Simulation summary

| crystal | space group | theory | reflectance dip wavelength [nm] | reflectance at the dip [%] |
|---|---|---|---|---|
| SrPtSn | Pnma, #62 | r2SCAN | 510 | 39 |